First-principles data

r²SCAN run on WReS4 (No. 59), sheet, 2-layer-thick film finished: WF = 4.39 eV
r²SCAN+rVV10 run on MoPt3Pd3 (No. 176), (0001) surface plane, 9.0 Å thick layer finished: WF = 5.29 eV
HSE06 run on CaPdNiP2 (No. 119), (100) surface plane, 6.0 Å thick layer (remark: doubtful) finished: WF = 3.90 eV
HSE06 run on Fe5Ir (Cmmm), (100) surface, 4.0 Å film finished: WF = 4.89 eV
optPBE-vdW run on ZrPt2Si2 (P4/nmm), (100) surface, 7.8 Å film finished: WF = 4.64 eV
PBEsol run on Co5Ni2 (No. 12), (001) surface plane, 5.4 Å thick layer finished: WF = 4.38 eV
PBEsol run on ordered ScP0.5As0.5 (No. 166), (11-20) surface plane, 9.4 Å thick layer finished: WF = 4.34 eV
HSEsol+SOC run on PdHg (P213), (001) surface, 10.4 Å film finished: WF = 4.72 eV